DFT results

At the r2SCAN level, a Zn atom (bonded to 4 O; 3.13 Å from the defect) at an O vacancy (charge +2; the missing O was bonded to 3 In and 1 Zn; nearest metals Zn at 2.4 Å, In at 2.4 Å, In at 2.5 Å, In at 2.7 Å and In at 2.9 Å) in amorphous In-Ga-Zn-O (In:Ga:Zn = 1:3:6) (remark: not checked against measurements; a learned potential made the glass; includes a lasting rearrangement of the glass; without the cell's charged background, about 0.2 eV higher per unit of positive charge; with the core hole its sign may differ) shows a Zn 1s binding energy shift in the initial-state approximation, relative to the Zn mean in the pristine film of 0.08 eV and an initial-state Zn 1s core-level binding energy shift relative to the same atom in the defect-free structure of -0.07 eV. At the r2SCAN on HSE06 geometries level, Zr on Al's site next to interstitial H in alpha-Al2O3 (R-3c) (charge +1, spin 1/2, about C1 symmetry, nucleus: O with 4 Al at 1.88 to 2.00 Å and 1 H at 2.12 Å, 2.12 Å from the atom with the most spin) (remark: this charge is never the stable one; in a test radical the isotropic part was over 25% off the all-electron value) shows an isotropic hyperfine parameter a for ¹⁷O of -19.6 MHz and an A_dip(¹⁷O) (A∥ = A_iso + 2A_dip) of -6.43 MHz. At the harmonic transition-state theory on rev-vdW-DF2 level, HCl* → Cl* + H* on Al-terminated Al3Ta(110) with 9.3 C/nm² precoverage (1.4 nm² cell) (remark: this method missed its lab check on clean surfaces' barriers; the layer has a lower arrangement that the search missed; the barrier may be far too high, as the path may not begin at the reactant's lowest pose; the surface itself rearranges; the layer rearranges into a higher form than its reference, and a lower one may exist; the search may have missed a lower arrangement of the layer; may include a further rebuilding of the surface; any barrier to entering the layer is left out) shows a log10(reaction probability per collision from the gas) at 300 °C, site blocking by the layer ignored of -2.8. At the rev-vdW-DF2 level, the dissociation step *Si3H8 → *SiH3SiH2 + *SiH3 on the (0001) facet of Ti5Si3 terminated by both Si and Ti (remark: not checked against measurements; the program warned about an electronic state) shows a ΔE_rxn (species adsorbed separately) of -2.12 eV. According to LAK on r2SCAN geometries, an O atom (of a hydroxyl; neighbours Ga at 1.92 Å (which has 6 O), Zn at 2.03 Å (5 O), In at 2.59 Å (6 O); H at 0.984 Å; 0.98 Å from the defect) at interstitial H (charge +1; as a hydroxyl; nearest metals Ga at 2.4 Å, Zn at 2.4 Å, Zn at 2.7 Å, In at 3.0 Å and In at 3.2 Å) in amorphous In-Ga-Zn oxide (In:Ga:Zn = 3:1:1) (remark: such values missed their lab check; a learned potential made the glass; the sign means little, as η is near 1) has a ¹⁷O quadrupole coupling C_Q (eQV_zz/h) of -6.21 MHz and an asymmetry parameter of the nuclear quadrupole interaction of 0.98. At the r2SCAN ΔSCF on r2SCAN+rVV10 geometries level, an O atom (bonded to H and C, and to Ga of the surface) of intact adsorbed MeOH on bare In0.5Ga0.5As(110) surface (coverage 0.69 per nm²) (remark: its lab check passed, but had no case like this; the alloy is an ordered stand-in) shows an O 1s binding energy (referenced to the vacuum level of the adsorbate-free surface, calibrated to one measured line) of 538.36 eV. At the PBE0-D3(BJ)//ωB97X-D3(BJ) level, gaseous V(NtBu)F3 (name: (tert-butylimido)trifluorovanadium) (remark: not checked against measurements; the double hybrid and the other functionals disagree; the ion is at best metastable) shows an adiabatic ionization energy of 9.77 eV. According to r2SCAN+rVV10, an isolated slab with 6 metal-atom layers built from bulk P42/nmc Hf0.5Zr0.5O2 in the (101) orientation (indexed on a 3.6 × 3.6 × 5.2 Å cell, Hf and Zr in alternate planes, bare, doped with 1 Sr for Hf and 1 O vacancy per 45 Å² cell, dopants in the outermost cation layer) (remark: not checked against measurements; the doped film is only metastable) has a mean change on doping in the bond vectors of cation layer 1, counted from the face near the dopants of 0.52 Å, a mean change on doping in the bond vectors of cation layer 2, counted from the face near the dopants of 0.43 Å, a mean change on doping in the bond vectors of cation layer 3, counted from the face near the dopants of 0.33 Å, a mean change on doping in the bond vectors of cation layer 4, counted from the face near the dopants of 0.17 Å, a mean change on doping in the bond vectors of cation layer 5, counted from the face near the dopants of 0.06 Å and a mean change on doping in the bond vectors of cation layer 6, counted from the face near the dopants of 0.05 Å. According to r2SCAN, Be interstitial migration in W (Pm-3n) has a Bader charge of Be in the lowest-energy configuration of 1.19 e, a magnetic moment of Be in the lowest-energy state of 0 Bohr magnetons, a ΔV_rel (ground state) of 9.5 Å3 and a d_min(Be-W) in the lowest-energy configuration of 2.02 Å. According to BEEF-vdW on rev-vdW-DF2 geometries, an ordered monolayer of the alcohol C8H18O (R-OH → RO* + ½ H2, R = octyl) on bare RuAl(110) surface (3.19 molecules per nm², 2 per cell) (remark: not checked against measurements; r2SCAN+rVV10's magnetism here may be an artefact) has an average reaction energy per adsorbate (uncoated surface and gas as reference, negative = favourable) of -1.21 eV and a work function of the bare surface of 4.91 eV. At the LAK ΔSCF on r2SCAN geometries level, a Ga atom (with a share of the trapped electrons; neighbours O at 1.85, 1.92 and 1.97 Å; nearest metal Zn at 2.44 Å; 1.44 Å from the defect) at an O vacancy with one H 2.4 Å away (charge -1; as H on metal; the missing O was bonded to 3 Ga; the metals nearest to the vacant site are Ga at 1.4 Å, Zn at 2.0 Å, Ga at 2.3 Å, Zn at 3.0 Å and Ga at 3.2 Å) in amorphous In-Ga-Zn-O (In:Ga:Zn = 1:2:1) (remark: not checked against measurements; a learned potential made the glass; metals trap two of the electrons, and in HSE06 such forms are almost never as stable as charge +1; without the cell's charged background, about 0.2 eV higher per unit of positive charge) shows a XPS chemical shift ΔE_b of the Ga 2p level relative to its mean in the defect-free film of -0.59 eV. According to rev-vdW-DF2, the reaction SiH2Cl2* → SiHCl2* + H* on Si-terminated tetragonal WSi2(112) precovered with 8.0 Cl per nm² (1.24 nm² cell) (remark: this method missed its lab check on clean surfaces' barriers; the layer has a lower arrangement that the search missed; the surface itself rearranges; counts from the reactant's rearranged layer; the top may be too high, as its layer is in a higher form than the reactant's; may include a further rebuilding of the surface) has an energy of the activated complex relative to the reactant in the gas phase of 1.83 eV and a transition-state energy relative to that on the clean surface, both referenced to the gas phase of 1.96 eV. At the PBEsol on HSE06 geometries level, an O vacancy with added 2 Cl (charge 0; 0.9 Å into the amorphous InGaZnO4 from the interface; nearest its centre are Al at 1.3 Å, O at 1.3 Å and O at 1.9 Å) in a stack of amorphous InGaZnO4 with an amorphous Al2O3 overlayer (remark: atoms' shifts narrowly missed their lab check; one small model of the interface; includes a wider rearrangement of the stack) shows a defect-induced initial-state O 1s core-level shift for one atom 4.3 Å from the defect center of -0.16 eV, a defect-induced initial-state Al 2p core-level shift for one atom 4.5 Å from the defect center of -0.08 eV, a defect-induced initial-state Ga 2p core-level shift for one atom 4.9 Å from the defect center of 0.00 eV, a defect-induced initial-state Ga 2p core-level shift for one atom 5.4 Å from the defect center of 0.03 eV, a defect-induced initial-state In 3d core-level shift for one atom 5.5 Å from the defect center of 0.36 eV and a defect-induced initial-state O 1s core-level shift for one atom 5.8 Å from the defect center of -0.21 eV. According to HISS, C on N's site with added H near the interface of Al2O3 on GaN(0001) (4.1 Å into the GaN from interface 1, the Ga face, (0001), of GaN against Al2O3) (remark: one site in one model; shallow levels aren't counted) has a stable defect charge at E_F − E_V = 0, with E_V that of GaN of 1 e and a stable charge state at the CBM of GaN of 0.00 e. At the HSE06 on r2SCAN geometries level, a Ga atom (bonded to 4 O at 1.82 to 1.92 Å) (the lower in coupling of 2 such) in amorphous indium gallium oxide with an atomic In:Ga ratio of 1:2 (defect-free, quenched sample 6) (remark: such values missed their lab check; a learned potential made the glass) shows a ⁷¹Ga quadrupole coupling constant (C_Q) of 10.5 MHz. According to HSE06, substitutional N on the O site adjacent to substitutional P on the Si site (NO–PSi) in zircon-type HfSiO4 (charge +1, spin 1/2, about Cs symmetry, nucleus: O with 1 P at 1.54 Å and 2 Hf at 2.18 to 2.42 Å, 2.42 Å from the atom with the most spin) has a ¹⁷O A-tensor eigenvalue of smallest magnitude of 3.74 MHz, a ¹⁷O A-tensor eigenvalue of intermediate magnitude of 4.21 MHz, a ¹⁷O principal hyperfine coupling constant (largest in magnitude) of -6.74 MHz and a core-polarization contribution to the ¹⁷O isotropic hyperfine coupling constant of 2.83 MHz. According to r2SCAN, substitutional Si on the Hf site (SiHf) in o-HfO2 (Pca21) (net spin 1 μB at charge +1 and 0 μB at charge 0) (remark: such barriers missed their lab check, and real ones can be far lower) has an electron capture barrier E_b (classical, CCD, initial charge state q = +1) of 2.13 eV. According to HSE06, Ir on Ga's site in Ga3AlP4 (P-43m) (an ordered alloy) (remark: a lower state may be missing) has an emission bandwidth at 300 K for electron capture by a center of charge +1 of 0.27 eV. According to rev-vdW-DF2//r2SCAN+rVV10, the etch step (*Ge)2(*GeH)Ge(OH) + HF(g) → (*Ge)(*GeH)GeF(OH) + *GeH (HF breaking the Ge-Ge back bond) on Ge(100)-(2×1), with one OH and one H on each dimer, and every OH on the same side of the row (at the Ge that starts bonded to O at 1.80, Ge at 2.44, Ge at 2.45 and Ge at 2.52 Å, whose 2.44 Å bond breaks, 1.28 nm² cell) (remark: r2SCAN+rVV10 missed its lab check on barriers) has an E_a (from the adsorbed state) of 1.74 eV, a saddle-point energy relative to the separated-reactant asymptote of 0.95 eV and an energy barrier for the reverse reaction of 0.99 eV. According to r2SCAN, an O atom (bonded to 1 Ga and 3 Zn; 3.53 Å from the defect) at an O vacancy holding two H (charge +2; as one H on metal and a hydroxyl; the missing O was bonded to 1 Ga and 3 Zn; nearest metals Zn at 1.7 Å, Zn at 2.0 Å, Zn at 2.9 Å, Ga at 3.0 Å and Zn at 3.1 Å) in amorphous gallium zinc oxide with an atomic Ga:Zn ratio of 1:2 (remark: not checked against measurements; a learned potential made the glass; includes a lasting rearrangement of the glass; without the cell's charged background, about 0.2 eV higher per unit of positive charge; with the core hole its sign may differ) has an O 1s binding energy shift in the initial-state approximation, relative to the O mean in the pristine film of 0.48 eV and an initial-state O 1s core-level binding energy shift relative to the same atom in the defect-free structure of 0.24 eV. According to RPBE//r2SCAN+rVV10, the etch step *Ga + *OH + HCl(g) + H2O(g) → *Ga-Cl + H2O(g) + H2O(g) (HCl turning OH into H2O, with H2O as the proton's relay) on GaAs (110) slab with every top Ga bonded to one OH and every top As to one H (1.35 nm² cell) (remark: not checked against measurements; the surface is metastable, as it has a lower form) has a co-adsorption energy of both molecules before reaction (negative if bound) of -0.41 eV, a ΔE_rxn (separated reactants → separated products) of -0.47 eV, a minimum ΔE_rxn over the sites sampled (separated reactants → separated products) of -0.68 eV and a ΔE from separated reactants to adsorbed products, prior to desorption of -0.95 eV. According to RPBE//r2SCAN+rVV10, the etch step (*O)3SiCl + HF(g) + NH3(g) → (*O)2SiClF + *OH + NH3(g) (HF breaking the Si-O back bond, with NH3 as the proton's relay) on α-cristobalite SiO2(101) with a surface chlorine density of 4.9 nm⁻² (1.63 nm² cell) (remark: r2SCAN+rVV10 missed its lab check on barriers) has an E_a (from the adsorbed state) of 1.03 eV, a saddle-point energy relative to the separated-reactant asymptote of 0.77 eV and a ΔE‡_rev (adsorbed products → TS) of 0.30 eV. According to HSE06 on r2SCAN geometries, an O atom (neighbours Zn at 1.88 Å (which has 4 O), Ga at 1.92 Å (5 O), Zn at 1.95 Å (4 O); 2.62 Å from the defect) at interstitial H (charge -1; as H on metal; nearest metals Ga at 1.5 Å, Zn at 2.8 Å, Zn at 2.9 Å, Ga at 3.1 Å and Ga at 3.2 Å) in amorphous gallium zinc oxide with an atomic Ga:Zn ratio of 1:1 (remark: such values missed their lab check; a learned potential made the glass; usually not the lowest form at this charge) has a ¹⁷O quadrupole coupling C_Q (eQV_zz/h) of 4.18 MHz and an asymmetry parameter of the nuclear quadrupole interaction of 0.09. According to PBEsol, Ta diffusion along the Σ13 (31-40)[0001] symmetric tilt grain boundary in hcp Ru (remark: the same calculation in r2SCAN missed its lab check) has an energy of substitutional Ta relative to the lowest-energy Ta configuration there of 0.00 eV, an E(Ta_Ru + V_Ru pair) − E(most stable Ta state there) of 1.56 eV and an energy difference between the Ta interstitial or interstitialcy and the most stable state of Ta there of 2.23 eV.